crystal & space group & system & theory & remark & result & lab value \\
\hline
coesite (silica) & C2/c, No. 15 & biaxial ε_∥ = -3%, (001) plane & PBEsol & - & energy relative to the unstrained structure 13.07 meV atom⁻¹; ⟨σ_∥⟩ (tension positive) -6.264 GPa & - \\
Zr3S4 & Cmmm & +3% biaxial strain in the (100) plane & LDA & - & V/N 19.0 Å³/atom & - \\
MgZn & Fd-3m & - & PBEsol & - & near-Fermi-level density of states (DOS, window half-width ≈ 0.2 eV) 0.336 states/eV per atom; average v_F 11.52 10⁵ m/s & - \\
Na2VNbO6 & Fm-3m & - & PBEsol & - & ν_H 0.287; polycrystalline longitudinal elastic wave velocity v_l 8.755 km s⁻¹; transverse wave speed c_T in a polycrystalline solid 4.787 km s⁻¹; Debye temperature Θ_D from the average sound velocity 710.0 K & - \\
Ni3Ag3Sn2 & P-4m2, No. 115 & biaxial ε_∥ = -3%, (110) plane & r2SCAN & - & near-Fermi-level density of states (DOS, window half-width ≈ 0.2 eV) 0.509 states/eV per atom & - \\
TiHfSiGe & Pmmm & on the lattice of TiNbSiGe & rev-vdW-DF2 & - & near-Fermi-level density of states (DOS, window half-width ≈ 0.2 eV) 0.527 states/eV per atom & - \\
LaYAl2O6 & I-42m & +1.6% biaxial strain in the (001) plane & PBEsol & - & cell parameter a 5.341 Å; unit cell dimension c 7.455 Å; D_calc 5.898 g/cc; average nearest-neighbour interatomic distance 1.996 Å; smallest first-neighbour distance of oxygen 1.864 Å; largest O–ligand distance in the first coordination shell 1.928 Å & - \\
omega-phase titanium & - & pressure: 12 GPa & PBE & - & ρ × λ parallel to the c axis 12.74 10⁻¹⁶ Ω m² & - \\
NaAuB2Te4 & I422, No. 97 & - & PBE & - & E_form 0.11 eV/atom & - \\
Zr3SnS8 & Imm2, No. 44 & keeping the Mo3SnS8 lattice & GFN1-xTB (tight binding) & doubtful: it relaxed to a cell whose proportions differ from the given one's by over 8% & near-Fermi-level density of states (DOS, window half-width ≈ 0.4 eV) 0.288 states/eV per atom & - \\
LiSbBr4 & - & two-dimensional crystal & HSE06 & - & ionization potential 7.09 eV & - \\
HfZrSi2O8 & P2 & - & SevenNet-l3i5 (machine-learned potential) & - & E_form -2.87 eV/atom & - \\
Ga4PAs3 & P3m1, No. 156 & pressure: 4.5 GPa & TASK & - & reciprocal of the direction-averaged inverse hole effective mass 0.223 m0 & - \\
delta-titanium nitride & - & - & r2SCAN & - & bulk modulus 300 GPa & bulk modulus = 292 GPa \\
CdZn4S5 & P3m1 & +2% biaxial strain in the (0001) plane & r2SCAN & - & cell parameter a 3.939 Å; unit cell dimension c 31.59 Å; D_calc 4.179 g/cc; average nearest-neighbour interatomic distance 2.358 Å; smallest first-neighbour distance of sulfur 2.329 Å; largest S–ligand distance in the first coordination shell 2.542 Å & - \\
In2ClBr & P4/mmm, No. 123 & - & PET-MAD-S 1.6 (machine-learned potential) & - & E_form -0.87 eV/atom & - \\